Simulation summary

MACE-MPA-0 (machine-learned potential) predicts that B3CCo4Er4 (Fmmm) has a formation enthalpy of -0.2 eV per atom.
PBEsol gives ordered Cd0.75Zn0.25O (Cmmm) a formation enthalpy of -1.1 eV per atom.
r²SCAN+D3(BJ) gives Cu2S4V (P-42m) a formation enthalpy of -0.6 eV per atom.
r2SCAN gives Ge2Ni3Pt (P4mm) a formation enthalpy of -0.3 eV per atom.
PBEsol gives Rb2CaZn2S4 (C2/m) a formation enthalpy of -1.3 eV per atom.
HSE06 predicts that RhCu (I41/amd) (remark: doubtful: it includes the strain energy of another functional's geometry) has a formation enthalpy of 0.1 eV per atom.
PBEsol predicts that Mo3Ti5 (P4/mmm) has a formation enthalpy of -0.1 eV per atom.
r²SCAN+rVV10 predicts that Cr3Si4 (I4/mmm) has a formation enthalpy of -0.2 eV per atom.
HSE06 predicts that AlNSc2 (P63/mmc) has a formation enthalpy of -1.2 eV per atom.
MACE-MPA-0 (machine-learned potential) predicts that GeLa3S2 (Immm) has a formation enthalpy of -1.8 eV per atom.
PBEsol predicts that Ag4MgNi4 (I4/mmm) has a formation enthalpy of 0.1 eV per atom.
HSE06+D3(BJ) gives Hf2Se5Te3Ti2 (Pm) (remark: doubtful: it includes the strain energy of another functional's geometry) a formation enthalpy of -1.2 eV per atom.